## Ac$_2$BiNiO$_6$ (actinium bismuth nickel oxide) [C2/m]
r²SCAN+U results
d$_{NN}$(Ni–O): 2.05 Å
d$_{NN}$(Bi–O): 2.22 Å
d$_{NN}$(Ac–O): 2.50 Å

## Gd2Rh2Cd [Immm]
r2SCAN results
first-neighbor distance r(Rh–Rh): 2.64 Å
d$_{NN}$(Rh–Cd): 2.76 Å
d$_{NN}$(Gd–Rh): 2.91 Å

## Y$_3$Ni$_2$Sn$_7$ intermetallic [Cmmm]
r2SCAN results
d$_{NN}$(Ni–Sn): 2.44 Å
d$_{NN}$(Y–Sn): 3.20 Å

## La2Pd2Cu [Immm]
r2SCAN results
d$_{NN}$(Pd–Cu): 2.70 Å
d$_{NN}$(La–Pd): 2.98 Å